Simulation summary

[HSE06] Ca4N4Si in P2_1/c, no. 14: calculated least direct gap = 2.46 eV
[r2SCAN, harmonic] Te4V3 in C2/m, no. 12: lowest optical phonon at Γ (negative if imaginary) by r2SCAN = -24 cm⁻¹, highest phonon at Γ without the LO shift by r2SCAN = 229 cm⁻¹, lowest phonon among the waves that double the cell (negative if imaginary) by r2SCAN = -39 cm⁻¹, most imaginary phonon (negative, or 0 if there is none) by r2SCAN = -39 cm⁻¹, top of the phonon spectrum by r2SCAN = 229 cm⁻¹
[r2SCAN] Be2HgTe3 in Cc, no. 9: lattice thermal conductivity in its best direction at 300 K by the Boltzmann equation in r2SCAN = 3.09 W/(m K)
[r2SCAN] Fe6SiB2 in Immm: largest atomic moment = 2.53 μB, magnetisation = 1.76 T, size of the spin polarisation at Fermi level = 39 %, lead of parallel spins over the best other order = 95 meV per magnetic atom
[r2SCAN] SmSnZn in P6_3/mmc, no. 194: density = 7.72 g/cm³, energy above competing phases = -82 meV/atom, states at Fermi level = 0.17 per eV per atom
[r2SCAN] ordered BeTe0.6Se0.4 in I-4m2, no. 119: volume = 20.5 Å³ per atom
[r2SCAN] Pt6ScZr in P4/mmm, no. 123: spin polarisation of the current, negative for the minority spin = 0.00 %, lowest plasma frequency of any direction = 3.28 eV, highest plasma frequency of any direction = 3.59 eV, resistivity times mean free path = 19.4 10⁻¹⁶ Ω m², resistivity times mean free path, along the best axis = 18.4 10⁻¹⁶ Ω m², resistivity times mean free path, along the worst axis = 21.5 10⁻¹⁶ Ω m²
[HSE06+D3] CaSeO4 in I41/a: volume = 12.1 Å³ per atom
[r2SCAN+rVV10, from the optical spectrum] SbTeSe4 in P2/m: plasma energy of the free electrons = 2.63 eV
[AMSET (on HSE06's bands)] chalcopyrite zinc germanium diarsenide in I-42d, no. 122, wavelength: 940, thickness: 600, diameter: 5, bias: 1.2, gap: HSE06, bands: hse06, shift: 0.1 (remark: with an input set by hand): mobility of electrons in the photodiode = 10317.6 cm²/(V s), mobility of holes in the photodiode = 685.9 cm²/(V s)
[r2SCAN] P2Sc3Te in P6_3/mmc, no. 194: mean ε2 of the transitions between bands from 800 to 2500 nm = 11.6, mean absorption of a small sphere in water from 700 to 1350 nm = 7.3 μm² per μm³, mean absorption of a small sphere in water from 400 to 700 nm = 11.9 μm² per μm³
[r2SCAN, of the electrons alone, at long wavelengths] H6Na2O6Zr in R-3, no. 148: birefringence = 0.023, refractive index = 1.628
[r2SCAN+rVV10] ordered Ga0.5Al0.5Sb in P-4m2, no. 115: lowest optical vibration at Γ = 62 cm⁻¹, highest vibration at Γ, with the longitudinal shift = 340 cm⁻¹, largest principal static permittivity = 13.6
[HSE06] Ru2Te2Y7 in Imm2, no. 44: density = 6.08 g/cm³, energy above competing phases = 2 meV/atom
[r2SCAN+rVV10] Ag2HgGeTeS3 in Cm: density = 6.06 g/cm³, energy above competing phases = 41 meV/atom, cohesive energy = 3.08 eV/atom
[r2SCAN+rVV10] Cl4MnTl2 in P2_1/m, no. 11: magnetic moment = 0.00 μB per atom
[r2SCAN] Co4Fe5 in I4/mmm, no. 139: magnetic moment = 2.44 μB per atom
[r2SCAN] Bi2Pt3S2 in I2_13, no. 199: magnetic moment = 0.00 μB per atom
[r2SCAN] Ge2LaLi4 in P4_2/mnm, no. 136: magnetic moment = 0.00 μB per atom
[r2SCAN] Ge2MnPd3 in Pmc2_1, no. 26: formation energy = -0.45 eV per atom
[r2SCAN+rVV10] CsAsTe2 in P21/c, (110) surface: surface energy = 0.22 J/m²
[PBEsol] B2C2La in P4/mbm, no. 127: magnetic moment = 0.00 μB per atom
[r2SCANh, of the electrons alone, at long wavelengths] orthorhombic O5Tb2Ti: birefringence = 0.028, refractive index = 1.995
[rev-vdW-DF2] GeSb3Se6 in R3: density = 5.18 g/cm³, energy above competing phases = 115 meV/atom, states at Fermi level = 0.35 per eV per atom